First-principles data

With r²SCAN+rVV10, we obtain for Cs2SrHgSb2 (Pmc21) a density of 5.99 g/cm³ and a crystal binding energy relative to isolated atoms of 2.36 eV/atom. With r²SCAN, we obtain for Pa2O2N (P-3m1) a density of 11.89 g/cm³, a formation energy ΔEcp relative to the most competing phases of 166 meV/atom, a crystal binding energy relative to isolated atoms of 7.49 eV/atom and a D(EF) of 0.84 per eV per atom. Calculations on Zr2AsN (R-3m) with r²SCAN yield a density of 7.08 g/cm³, a crystal binding energy relative to isolated atoms of 6.23 eV/atom and a D(EF) of 0.194 per eV per atom. With r²SCAN+D4, we obtain for Ga2Br3Cl (Cm) a density of 3.73 g/cm³ and a formation energy ΔEcp relative to the most competing phases of 1 meV/atom. Calculations on NaSn3As4 (R-3m) with r²SCAN yield a density of 5.84 g/cm³, a formation energy ΔEcp relative to the most competing phases of 65 meV/atom, a crystal binding energy relative to isolated atoms of 2.95 eV/atom and a D(EF) of 0.35 per eV per atom. With r²SCAN, we obtain for Ti2CuH2 (I4/mmm) a density of 5.37 g/cm³, a formation energy ΔEcp relative to the most competing phases of 55 meV/atom, a crystal binding energy relative to isolated atoms of 3.92 eV/atom and a D(EF) of 0.61 per eV per atom. Calculations on La3BS6 (Cmc21) with r²SCAN yield a density of 4.15 g/cm³, a formation energy ΔEcp relative to the most competing phases of 78 meV/atom and a crystal binding energy relative to isolated atoms of 5.53 eV/atom. Calculations on PKU-5 (Al4B6O15) with r²SCAN yield a density of 2.80 g/cm³, a formation energy ΔEcp relative to the most competing phases of -7 meV/atom and a crystal binding energy relative to isolated atoms of 6.65 eV/atom. In the lab, KIO3 (P1) shows a density of 3.9 g/cm³ (293 to 298 K). With r²SCAN, we obtain for KIO3 (Cm) a density of 3.99 g/cm³ and a crystal binding energy relative to isolated atoms of 3.12 eV/atom. When NaPF6 (Fm-3m) is measured, the density is 2.369 g/cm³ (298 K). With r²SCAN+rVV10, we obtain for sodium hexafluorophosphate (Fm-3m) a density of 2.44 g/cm³, a formation energy ΔEcp relative to the most competing phases of 20 meV/atom and a crystal binding energy relative to isolated atoms of 4.22 eV/atom. In experiments on Hg(NH2)Cl (Pmm2), the density is 5.7 g/cm³ (powder, direct density measurement). Calculations on mercuric amidochloride (Pmma) with r²SCAN+rVV10 yield a density of 5.60 g/cm³, a formation energy ΔEcp relative to the most competing phases of 124 meV/atom and a crystal binding energy relative to isolated atoms of 2.76 eV/atom. Calculations on CaIn2Sn (I4/mmm) with r²SCAN yield a density of 6.14 g/cm³, a formation energy ΔEcp relative to the most competing phases of 78 meV/atom, a crystal binding energy relative to isolated atoms of 2.90 eV/atom and a D(EF) of 0.42 per eV per atom. Experimentally, PbBr2 (Pnma) has a density of 6.7 g/cm³ and a cohesive energy of 2.42 eV per atom (heats of formation). Calculations on cotunnite-type lead(II) bromide (Pnma) with r²SCAN+rVV10 yield a density of 6.62 g/cm³, a formation energy ΔEcp relative to the most competing phases of -388 meV/atom and a crystal binding energy relative to isolated atoms of 3.07 eV/atom. With r²SCAN+rVV10, we obtain for KPbSnH (P3m1) a density of 5.34 g/cm³ and a crystal binding energy relative to isolated atoms of 2.64 eV/atom. Calculations on LuScOsPt (F-43m) with PBEsol yield a density of 14.36 g/cm³ and a D(EF) of 0.25 per eV per atom. Calculations on Y2POF (P-3m1) with r²SCAN+rVV10 yield a density of 4.73 g/cm³, a formation energy ΔEcp relative to the most competing phases of 147 meV/atom and a crystal binding energy relative to isolated atoms of 6.36 eV/atom. With r²SCAN, we obtain for CaIn2 (P63/mmc) a density of 5.52 g/cm³, a formation energy ΔEcp relative to the most competing phases of -119 meV/atom, a crystal binding energy relative to isolated atoms of 2.89 eV/atom and a D(EF) of 0.12 per eV per atom. With r²SCAN, we obtain for ScBe2 (Fd-3m) a density of 2.71 g/cm³, a crystal binding energy relative to isolated atoms of 3.97 eV/atom and a D(EF) of 0.388 per eV per atom. Calculations on Li3AgS2 (Ibam) with r²SCAN+rVV10 yield a density of 3.14 g/cm³ and a crystal binding energy relative to isolated atoms of 3.51 eV/atom. Calculations on ScI2Cl (Immm) with r²SCAN+rVV10 yield a density of 4.06 g/cm³, a formation energy ΔEcp relative to the most competing phases of 44 meV/atom and a crystal binding energy relative to isolated atoms of 3.83 eV/atom. With r²SCAN+D4, we obtain for příbramite (copper antimony diselenide) a density of 6.05 g/cm³. Calculations on Rb2Ni3S4 (Fmmm) with r²SCAN+rVV10 yield a density of 4.06 g/cm³, a formation energy ΔEcp relative to the most competing phases of -79 meV/atom and a crystal binding energy relative to isolated atoms of 4.07 eV/atom. With r²SCAN+D4, we obtain for Ga(NH3)2Cl3 (C2/m) a density of 2.35 g/cm³ and a formation energy ΔEcp relative to the most competing phases of 21 meV/atom. In experiments on LiBO2 (phase not stated), the density is 2.18 g/cm³ (298 K, monoclinic). Calculations on lithium metaborate (I-42m) with r²SCAN+rVV10 yield a density of 1.58 g/cm³, a formation energy ΔEcp relative to the most competing phases of 77 meV/atom and a crystal binding energy relative to isolated atoms of 5.93 eV/atom.